Q: What does HSE06 give for a (11-20) slab of NiCu4Al2 in R3m (6.6 Å thin film)?
A: The calculated band-gap energy is 0.00 eV.

Task: estimate the HSEsol+SOC result for the (100) surface of Ag5F3Br2 in C2/m (10.3 Å film) (remark: doubtful: it includes the strain energy of another functional's geometry).
Answer: surface energy σ 0.37 J/m2

Q: What does optPBE-vdW give for the (001) surface of CoRuP2 in P21/m (5.8 Å film) (remark: doubtful: it includes the strain energy of another functional's geometry)?
A: The surface energy σ is 1.71 J/m2.

Task: estimate the HSEsol result for the (101) surface of BaMn2Bi2 in I4/mmm (4.3 Å film) (remark: not the ground state).
Answer: magnetic moment per atom 1.97 μ_B/atom

Task: estimate the HSE06 result for the Sb_Bi defect (site 2 of 2) in RbKSn2Bi2 in P3m1 (substituted fraction x = 1/8).
Answer: substitution energy E_sub -0.20 eV

Task: estimate the MACE-MPA-0 (machine-learned potential) result for a (100) slab of Na4OI2 in I4/mmm (6.9 Å thin film).
Answer: surface energy σ 0.26 J/m2

Q: What does SevenNet-l3i5 (machine-learned potential) give for YbPdIr in Imma (remark: doubtful: the cell and its end members may not have kept one structure)?
A: The energy of mixing ΔE_mix (reference states: YbIr2 and YbPd2, both in space group Fd-3m) is 96.80 meV/atom.

Q: What does OFR2 give for a (11-20) slab of AuIn4Sb in R-3m (9.2 Å thin film)?
A: The work function is 4.05 eV.

Q: What does r²SCAN give for MnRe3Au4Ga8 in Fmm2?
A: The density of states N(E) averaged over approximately EF ± 0.4 eV is 0.420 states/eV per atom, the spin polarization near the Fermi level is -8.40 % and the highest spin magnetic moment among all atomic sites is 3.720 μ_B.

Task: estimate the PBEsol result for the (100) surface of NbCu2 in I4/mmm (6.8 Å film).
Answer: work function 4.40 eV

Q: What does r²SCAN+SOC give for a (100) slab of BaZn2Sb2 in P4/nmm (10.1 Å thin film) (remark: doubtful: it includes the strain energy of another functional's geometry)?
A: The surface energy σ is 0.41 J/m2.

Q: What does LDA give for a neutral N vacancy (next to 3 Mo and 3 W) in Ta2W2MoN5 in P-6m2 (40-atom cell, from the pure elements) (remark: doubtful: it includes the strain energy of another functional's geometry)?
A: The E_form is 1.64 eV.

Q: What does MACE-MPA-0 (machine-learned potential) give for La4Ru4AlGa in C2?
A: The S-wave velocity of the polycrystalline material is 1.565 km s⁻¹ and the Debye temperature from elastic wave velocities is 187.8 K.

Q: What does r²SCAN+D3(BJ) give for a (110) slab of Ta3In in P4/mmm (9.6 Å thin film)?
A: The work function is 4.83 eV.

Task: estimate the PBEsol result for a (001) slab of Co5Pt2 in C2/m (11.4 Å thin film).
Answer: surface energy σ 2.54 J/m2

Q: What does PBEsol give for In5Sn2 in C2/m?
A: The volume is 25.9 Å³ per atom.